Calculated properties

Within anisotropic Eliashberg theory in PBEsol, TiCd₂ (P6/mmm) is found to have a superconducting transition temperature from anisotropic Eliashberg theory of 0.5 K.

Nb₃Pd (Pm3̄n) was studied in anisotropic Eliashberg theory in PBEsol, where its superconducting transition temperature from anisotropic Eliashberg theory equals 20.5 K.

Within anisotropic Eliashberg theory in PBEsol, LaYFe₂Rh₂GeSi₃ (P4mm) is found to have a superconducting transition temperature from anisotropic Eliashberg theory of 0.0 K.

TcMn₆Os (P6̄m2) was studied in anisotropic Eliashberg theory in PBEsol, where its superconducting transition temperature from anisotropic Eliashberg theory equals 10.9 K.